Calculated properties

compound  case  theory  remark  result
Si diffusion along the Σ7 (321)[-111] symmetric tilt grain boundary in bcc W  -  RPBE  the same calculation in r2SCAN missed its lab check  activation energy Q for diffusion parallel to [-111], incl. any defect formation 0.73 eV; activation energy Q for diffusion parallel to [1-45], incl. any defect formation 4.30 eV; activation energy in the easiest direction minus the bulk value -3.95 eV; activation enthalpy of s·δ·Dgb relative to volume diffusion, lowest-energy direction -5.15 eV
Cu diffusion along the Σ11 symmetric tilt grain boundary of fcc Al with boundary plane (332) and tilt axis [1-10]  -  DFT (PBEsol)  the same calculation in r2SCAN missed its lab check  activation energy Q for diffusion parallel to [1-10], incl. any defect formation 0.58 eV; activation energy Q for diffusion parallel to [11-3], incl. any defect formation 1.39 eV
Nb diffusion along the Σ7 (21-30)[0001] symmetric tilt grain boundary in hcp Ru  -  RPBE  the same calculation in r2SCAN missed its lab check; may depend on the cell's width  activation energy Q for diffusion parallel to [0001], incl. any defect formation 3.13 eV; activation energy in the easiest direction minus the bulk value -1.59 eV; activation enthalpy of s·δ·Dgb relative to volume diffusion, lowest-energy direction -2.64 eV
diffusion of carbon atoms along the Σ9 coincidence-site-lattice symmetric tilt boundary (221)[1-10] in fcc copper  -  r2SCAN meta-GGA  this method missed its lab check  activation energy Q for diffusion parallel to [1-10], incl. any defect formation 0.37 eV; activation energy Q for diffusion parallel to [11-4], incl. any defect formation 1.19 eV; activation energy in the easiest direction minus the bulk value -0.79 eV; activation enthalpy of s·δ·Dgb relative to volume diffusion, lowest-energy direction -1.50 eV
Hf diffusion along the Σ5 (310)[001] symmetric tilt grain boundary in fcc Rh  -  DFT (PBEsol)  the same calculation in r2SCAN missed its lab check  activation energy Q for diffusion parallel to [001], incl. any defect formation 2.48 eV
grain boundary diffusion of Al along the Σ5 (210)[001] symmetric tilt grain boundary in fcc Ir  -  RPBE  the same calculation in r2SCAN missed its lab check  activation energy Q for diffusion parallel to [001], incl. any defect formation 2.35 eV; activation energy Q for diffusion parallel to [1-20], incl. any defect formation 2.94 eV; activation energy in the easiest direction minus the bulk value -1.50 eV; activation enthalpy of s·δ·Dgb relative to volume diffusion, lowest-energy direction -1.89 eV
Al diffusion along the coincidence interface of Ru(0001) with N-terminated TiN(111)  matched at 16:13 surface cells, rotated by 13.9°, TiN strained by 0.3% and 0.3%  DFT (PBEsol)  the same calculation in r2SCAN missed its lab check; an idealized interface  activation energy Q for diffusion parallel to [2-1-10], incl. any defect formation 3.71 eV; activation energy Q for diffusion parallel to [01-10], incl. any defect formation 3.71 eV; activation energy in the easiest direction minus the bulk value -1.33 eV; activation enthalpy of s·δ·Dgb relative to volume diffusion, lowest-energy direction -2.33 eV
F diffusion along the Σ17 (530)[001] symmetric tilt grain boundary in bcc Mo  -  RPBE  the same calculation in r2SCAN missed its lab check  activation energy Q for diffusion parallel to [001], incl. any defect formation 0.75 eV; activation energy Q for diffusion parallel to [3-50], incl. any defect formation 1.46 eV; activation energy in the easiest direction minus the bulk value 0.04 eV; activation enthalpy of s·δ·Dgb relative to volume diffusion, lowest-energy direction -2.11 eV
Bi diffusing along the Cu(111)/TiN(111) CSL interface (N termination)  4:3 coincidence cell, rotation angle 30°, TiN strained by -2.4% and -2.4%  DFT (PBEsol)  the same calculation in r2SCAN missed its lab check; an idealized interface  activation energy Q for diffusion parallel to [-101], incl. any defect formation 1.25 eV; activation energy Q for diffusion parallel to [1-21], incl. any defect formation 1.25 eV; activation energy in the easiest direction minus the bulk value -0.31 eV; activation enthalpy of s·δ·Dgb relative to volume diffusion, lowest-energy direction -0.42 eV
Ir self-diffusion along the coincidence interface of Ir(111) with Ti-terminated TiN(111)  16:13 coincidence cell, rotation angle 13.9°, TiN strained by 0.8% and 0.8%  RPBE  the same calculation in r2SCAN missed its lab check; an idealized interface; metastable, as the host can rebuild around the defect  activation energy Q for diffusion parallel to [-101], incl. any defect formation 3.30 eV; activation energy Q for diffusion parallel to [1-21], incl. any defect formation 3.30 eV; activation energy in the easiest direction minus the bulk value -0.77 eV
N diffusion along the Σ5 (210)[001] symmetric tilt grain boundary in fcc Au  -  r2SCAN meta-GGA  this method missed its lab check  activation energy Q for diffusion parallel to [001], incl. any defect formation 0.52 eV